Simulation summary

Compound	Space group	System	Functional	Result
La8Rh5Ag	I-4	Pd atom occupying a Rh lattice site (Pd_Rh) (site 2 of 2), site fraction 1/10	r2SCAN meta-GGA	density of states N(E) averaged over approximately E_F ± 0.4 eV 0.681 states/eV per atom
Cu3SbSe4	Pmn21	Bi substituting for Se (site 1 of 3), 1 in 16	r2SCAN+SOC	density of states N(E) averaged over approximately E_F ± 0.4 eV 0.429 states/eV per atom
Au2Al	-	slab cut parallel to the (110) plane, thickness ≈ 8 Å, In substituted for the outermost Al	HSEsol	computed band gap 0.00 eV
ScGeNbO6	P42nm	neutral O vacancy (V_O) (site 3 of 3), supercell size: 36 atoms	r2SCAN meta-GGA	average displacement of first-nearest-neighbor atoms away from the defect site -0.135 Å; maximum displacement of a host atom from its unrelaxed position 0.697 Å